First-principles data

Q: What does PBEsol give for a neutral H interstitial defect in monoclinic CaNi4Al8 (C2/m) (26-atom supercell)?
A: The electronic DOS in a window of about ±0.4 eV centered on the Fermi energy is 0.322 states/eV per atom.

Q: What does HISS give for the (110) tetragonal Hf2PdAu3 surface (P4mm) (4.9 Å thick film) (remark: doubtful: it includes the strain energy of another functional's geometry)?
A: The surface energy is 1.50 J m⁻².

Q: What does N12 give for a neutral vacant Sn site (4-fold site) in orthorhombic TiSn2 (Fddd) (36-atom supercell)?
A: The electronic DOS in a window of about ±0.4 eV centered on the Fermi energy is 0.827 states/eV per atom.

Task: estimate the LDA result for cubic W3Pt (Pm-3n).
Answer: electronic DOS in a window of about ±0.4 eV centered on the Fermi energy 0.881 states/eV per atom

Q: What does r2SCAN give for Ga3Al2P2Sb3 (R3m)?
A: The electronic DOS in a window of about ±0.2 eV centered on the Fermi energy is 0.024 states/eV per atom.

Task: estimate the MVS result for trigonal TiMo3S4Se4 (P3m1).
Answer: electronic DOS in a window of about ±0.4 eV centered on the Fermi energy 0.123 states/eV per atom

Q: What does LDA give for a neutral S-on-Te antisite in SnGeSTe (Pm) (32-atom cell, from the pure elements) (remark: doubtful: it includes the strain energy of another functional's geometry)?
A: The formation enthalpy is -0.64 eV.

Q: What does SOGGA give for the (10-10) trigonal K2Mg2Si2O7 surface (P-31m) (4.4 Å thick film)?
A: The E_vac − E_VBM is 3.97 eV.

Task: estimate the PBEsol result for a neutral vacant Ru site (site 3 of 5) in monoclinic Ru5Rh4Pt (Pm) (40-atom host supercell, chemical potentials taken from the elemental phases).
Answer: formation enthalpy 2.22 eV

Q: What does LDA give for a (100)-oriented film of BaRuIrAs2 (~8 Å thick)?
A: The electronic DOS in a window of about ±0.2 eV centered on the Fermi energy is 0.645 states/eV per atom.

Task: estimate the r2SCAN+D3(BJ) result for a Ga dopant on a Zn site in monoclinic Ba3Zn2P4 (C2/m) (on 1 of 8 sublattice sites) (remark: doubtful: it includes the strain energy of another functional's geometry).
Answer: substitutional energy 0.26 eV

Task: estimate the PBEsol result for orthorhombic Ba3Mg6CuAg2In3 (Fmm2) (remark: doubtful: the cell and its end members may not have kept one structure).
Answer: mixing energy relative to BaMg2AgIn and BaMg2CuIn in the I4mm structure -0.445 meV/atom

Q: What does r2SCAN+rVV10 give for a neutral vacant Cl site in cubic cesium silver iron chloride (Cs2AgFeCl6) (Fm-3m) (40-atom host supercell, chemical potentials taken from the elemental phases) (remark: not the ground state; doubtful: the run may have ended in a false, metastable or unconverged electronic or spin state)?
A: The formation enthalpy is 2.09 eV.

Q: What does r2SCAN+rVV10 give for orthorhombic InAl2As3 (Pmn21)?
A: The m_h* (harmonic average over directions) is 0.357 m_0.

Q: What does rev-vdW-DF2 give for tetragonal NaPdTl2F6 (I4/mmm)?
A: The electronic DOS in a window of about ±0.4 eV centered on the Fermi energy is 0.319 states/eV per atom.

Task: estimate the HSE06 result for trigonal cesium nitrite (CsNO2) (P3121).
Answer: calculated largest E_g near the Fermi energy 4.296 eV and calculated highest occupied to lowest unoccupied eigenvalue gap 4.296 eV

Task: estimate the r2SCAN+D3(BJ) result for orthorhombic Mg5Sb (Cmmm).
Answer: ΔE_f -0.12 eV per atom

Task: estimate the r2SCAN result for a neutral vacant Ta site in monoclinic HfTa2SnSe8 (P2/m) (36-atom host supercell, chemical potentials taken from the elemental phases) (remark: doubtful: it includes the strain energy of another functional's geometry).
Answer: formation enthalpy 3.87 eV

Task: estimate the HSE12s result for the (11-20) hexagonal Zr4SnPN2 surface (P-6m2) (5.0 Å thick film).
Answer: calculated bandgap 0.00 eV

Q: What does rVV10 give for a neutral vacant Hf site (13-fold site) in hexagonal Hf6MnSn2 (P-62m) (27-atom supercell) (remark: doubtful: the average over energy may be far from the value at the Fermi level itself, and can even change the other way)?
A: The electronic DOS in a window of about ±0.4 eV centered on the Fermi energy is 0.892 states/eV per atom.

Q: What does HISS give for the (001) surface of Rb2TcBr2I4 (C2/m) (12.6 Å film)?
A: The electronic DOS in a window of about ±0.2 eV centered on the Fermi energy is 0.491 states/eV per atom.

Q: What does r2SCAN+SOC give for the (101) surface of rutile WO2 (P42/mnm) (4.7 Å film)?
A: The work function Φ is 3.87 eV.
In the lab, WO2 (P21/c) shows a work function of 4.95 eV.

Q: What does PBEsol give for tetragonal ordered SrCaSi0.25Ge0.75 (I4mm)?
A: The compression modulus is 34 GPa.

Q: What does r2SCAN give for cubic BaCuSi (P213)?
A: The electronic DOS in a window of about ±0.4 eV centered on the Fermi energy is 0.535 states/eV per atom.